[r2SCAN+rVV10] TlCu2SbSe4 in #152: magnetic moment = 0.00 μB per atom
[r2SCAN+D4] Y3C2 in #164: volume = 21.1 Å³ per atom
[HSE06] Hf2ON2 in #1: calculated band gap = 3.10 eV
[r2SCAN] PtCu4 in I4/m, (101) surface: work function = 4.55 eV
[the Boltzmann equation for a metal (r2SCAN, scaled by Ziman's formula, with PBEsol's spin-orbit correction)] LiHf3N4 in #221, spin-orbit: if heavy: phonon-limited resistivity at 77 K by Ziman's formula in r2SCAN, with any correction for spin-orbit coupling = 1.68 μΩ cm
[r2SCAN] La2Zn6Si3 in #189: shear modulus = 62 GPa, Young's modulus = 151 GPa
[linear response in r2SCAN] Sc3Bi2Se in #70: electron-phonon coupling λ = 0.28
[r2SCAN] BaSn7S8 in #8: magnetic moment = 0.00 μB per atom